At the DD-RSH-CAM level, the Mg_i defect in zinc-blende GaAs shows a closest magnesium–arsenic distance, charge state +2 of 2.52 Å and a closest magnesium–arsenic distance, charge state +1 of 2.54 Å.